Computed values

According to PBEsol, GePt$_{2}$Si (Pm, No. 6) has an electronic density of states near the Fermi level (within about 0.4 eV) of 0.262 states/eV per atom.

According to LDA, FeGa$_{2}$Te$_{4}$ (P$\bar{4}$2m, No. 111) (remark: not the ground state) has an electronic density of states near the Fermi level (within about 0.4 eV) of 0.487 states/eV per atom, a spin polarisation of the electronic states near the Fermi level of -61.54 % and a highest spin moment of any atom of 3.298 μ_B.

At the GFN1-xTB (tight binding) level, neutral C on the Si site (C$_{\mathrm{Si}}$) (next to 4 Ge) in CGe$_{2}$Si$_{3}$ (I$\bar{4}$m2, No. 119) (supercell size: 30 atoms) shows an electronic density of states near the Fermi level (within about 0.4 eV) of 0.082 states/eV per atom.

At the PBE level, Bi on the Ge site (Bi$_{\mathrm{Ge}}$) in CdCuGe (Ima2, No. 46) (1 out of 8) shows an electronic density of states near the Fermi level (within about 0.4 eV) of 0.344 states/eV per atom.

At the PBE level, neutral Ca on the Pd site (Ca$_{\mathrm{Pd}}$) (next to 6 Ca and 3 Pb) in CaPbPd (P$\bar{6}$2m, No. 189) (supercell size: 27 atoms) shows an electronic density of states near the Fermi level (within about 0.4 eV) of 0.480 states/eV per atom.

At the PBEsol level, Nb substituting for Hf (site 2 of 2) in Hf4TiC5 (C2/m) (1 in 12) shows an electronic density of states near the Fermi level (within about 0.4 eV) of 0.171 states/eV per atom.

At the LDA (VWN) level, Ta substituting for Ti (8-fold site) in Ti7Nb3Si6 (P-62m) (14.3% Ta) shows an electronic density of states near the Fermi level (within about 0.4 eV) of 0.841 states/eV per atom.

At the r2SCAN level, Al$_{2}$BaIn$_{2}$ (Imm2, No. 44) shows an electronic density of states near the Fermi level (within about 0.4 eV) of 0.264 states/eV per atom.

At the r2SCAN level, the neutral O interstitial (O$_{\mathrm{i}}$) in CNNbTa (R3m, No. 160) (supercell size: 28 atoms) shows an electronic density of states near the Fermi level (within about 0.4 eV) of 0.290 states/eV per atom.

According to PBEsol, BiMnO3 (R3c) has an electronic density of states near the Fermi level (within about 0.4 eV) of 0.170 states/eV per atom, a spin polarisation of the electronic states near the Fermi level of 61.80 %, a polycrystalline shear modulus in the Voigt-Reuss-Hill approximation of 52.60 GPa, an E$_{Hill}$ of 139.1 GPa, a C$_{11}$ of 238.2 GPa and a C$_{12}$ of 140.5 GPa.

According to rev-vdW-DF2, a neutral Mo vacancy defect (Va$_{\mathrm{Mo}}$) in MoS$_{2}$Se$_{2}$V (P3m1, No. 156) (supercell size: 24 atoms) has an electronic density of states near the Fermi level (within about 0.4 eV) of 0.608 states/eV per atom, a spin polarisation of the electronic states near the Fermi level of -6.09 %, a total magnetization of the cell of 2.86 μ_B and a highest spin moment of any atom of 0.668 μ_B.

According to PBE, Al on the Ge site (Al$_{\mathrm{Ge}}$) (site 6 of 7) in Ge$_{7}$Mo$_{4}$Si (Pm, No. 6) (14.3% Al substitution) has an electronic density of states near the Fermi level (within about 0.4 eV) of 0.281 states/eV per atom.

At the SCAN level, Al$_{4}$CoNiRu$_{2}$ (R$\bar{3}$m, No. 166) shows an electronic density of states near the Fermi level (within about 0.4 eV) of 0.210 states/eV per atom.

According to PBE, Nb$_{3}$W (Fm$\bar{3}$m, No. 225) has an electronic density of states near the Fermi level (within about 0.4 eV) of 1.046 states/eV per atom, a maximum zone-centre vibrational frequency of the computational cell of 228.2 1/cm and a ΔE$_{mix}$ vs. Im$\bar{3}$m Nb and Im$\bar{3}$m W of -27.03 meV per atom.

According to optB88-vdW, gray tin (elemental tin) (remark: doubtful) has an electronic density of states near the Fermi level (within about 0.4 eV) of 0.102 states/eV per atom.

According to LDA, Si on the Ga site (Si$_{\mathrm{Ga}}$) (site 3 of 4) in AsGa$_{4}$Sb$_{3}$ (R3m, No. 160) (25% Si substitution) has an electronic density of states near the Fermi level (within about 0.4 eV) of 0.248 states/eV per atom.

At the WC level, covellite copper(II) sulphide (P6$_{3}$/mmc, No. 194) shows an electronic density of states near the Fermi level (within about 0.4 eV) of 0.305 states/eV per atom.

At the PBEsol level, Mg on the Li site (Mg$_{\mathrm{Li}}$) (site 2 of 2) in FeLi$_{2}$MnO$_{4}$ (Pmm2, No. 25) (12.5% Mg substitution) shows an electronic density of states near the Fermi level (within about 0.4 eV) of 0.379 states/eV per atom, a spin polarisation of the electronic states near the Fermi level of -56.89 %, a total magnetization of the cell of 25 μ_B and a highest spin moment of any atom of 3.697 μ_B.

According to rSCAN, HfMoN$_{2}$ (P$\bar{6}$m2, No. 187) has an electronic density of states near the Fermi level (within about 0.4 eV) of 0.526 states/eV per atom.

At the PBE+D3(BJ) level, a neutral Se vacancy defect (Vac$_{\mathrm{Se}}$) (site 4 of 5) in Pt$_{3}$Se$_{5}$Te (Cm, No. 8) (supercell size: 27 atoms) (remark: doubtful) shows an electronic density of states near the Fermi level (within about 0.4 eV) of 0.319 states/eV per atom.

According to PBE, a neutral Co vacancy in YCoGa5 (P4/mmm) (28-atom cell) has an electronic density of states near the Fermi level (within about 0.4 eV) of 0.400 states/eV per atom.

At the PBE level, Br on the S site (Br$_{\mathrm{S}}$) in stannite-type copper manganese tin sulfide (6.25% Br substitution) shows an electronic density of states near the Fermi level (within about 0.4 eV) of 0.204 states/eV per atom, a spin polarisation of the electronic states near the Fermi level of 2.66 %, a total magnetization of the cell of 18.97 μ_B and a highest spin moment of any atom of 3.918 μ_B.

At the PBEsol level, Si on the B site (Si$_{\mathrm{B}}$) in calcite-type iron(III) borate (12.5% Si substitution) (remark: not the ground state; doubtful: two programs disagree under PBEsol) shows an electronic density of states near the Fermi level (within about 0.4 eV) of 0.455 states/eV per atom and a spin polarisation of the electronic states near the Fermi level of -68.71 %.

According to PBE, Tl on the In site (Tl$_{\mathrm{In}}$) in Al$_{3}$C$_{3}$In (P$\bar{6}$m2, No. 187) (1 out of 4) has an electronic density of states near the Fermi level (within about 0.4 eV) of 0.258 states/eV per atom.